| compound | system | method | remark | isotropic ²⁹Si hyperfine coupling a [MHz] | axial ²⁹Si hyperfine coupling b (A∥ = a + 2b) [MHz] |
|---|---|---|---|---|---|
| 4H-SiC | defect pair of substitutional P on the Si site and substitutional vanadium on the Si site, 4H polytype, charge +1, spin 1/2, on the quasi-cubic site of Si and the quasi-cubic site of Si, about C1 symmetry, nucleus: Si with 4 C at 1.88 to 1.89 Å, 3.06 Å from the atom with the most spin | PBEsol on HSE06 geometries | the isotropic part lacks core polarization | -40.2 | -1.78 |
| Si-I | defect pair of an Au substitutional and vanadium at an interstitial site, charge +2, spin 1, about C2v symmetry, nucleus: Si with 4 Si at 2.34 to 2.35 Å, 4.8 Å from the atom with the most spin, mean of 2 alike | DD-PBE0 on HSE06 geometries | the isotropic part lacks core polarization | -11.9 | -1.48 |